DFT results

formula; space group; system; functional; remark; EA [eV]; measured
La₂I₅; #11; (010) face, d_slab = 8.6 Å; GGA-PBEsol; -; 3.32; -
BiSbSe₃; -; freestanding sheet; WC; -; 5.11; -
Pb₄SnSe₂Te₃; #107; (100) face, d_slab = 4.4 Å; HSEsol; -; 3.35; -
chalcopyrite CuBSe₂; -; (110) face, d_slab = 3.7 Å; HISS; -; 3.35; -
CsScS₂; #160; (112̄0) face, d_slab = 9.6 Å; LDA; -; 2.33; -
HfS2Br2; C2/m; sheet, 1 layer; HSE06+D3; -; 3.99; -
rock-salt NaCl; Fm-3m; (001) surface, 8.4 Å film; r²SCAN; -; 1.11; NaCl (Fm-3m): electron affinity = 0.5 eV (single crystal, from Ag vacuum threshold minus Ag contact barrier, internal photoemission threshold)
ordered CuIn₀.₅Al₀.₅Te₂; #121; (100) face, d_slab = 15.2 Å; WC; -; 3.71; -
HfSn4SSe9; -; sheet; MGGAC; -; 5.54; -
Hf₃S₂SeTe₃; #146; freestanding sheet, 1-layer-thick film; r²SCAN; -; 4.65; -
ordered Rb₀.₅K₂.₅As; #156; (112̄0) face, d_slab = 5.8 Å; HSEsol; -; 1.67; -
Cu2GaAsSe4; I-42m; (100) surface, 5.7 Å film; r²SCAN; -; 5.73; -
ScSe2; P-1; sheet, 2 layers; LDA; -; 4.92; -
K2IrCl2Br4; C2/m; (001) surface, 17.5 Å film; HSE; doubtful; 5.65; -
KInGe₂O₆; #15; (001) face, d_slab = 10.9 Å; HISS; -; 3.66; -
LiSeAsS; Cm; (010) surface, 5.3 Å film; HSEsol; -; 3.94; -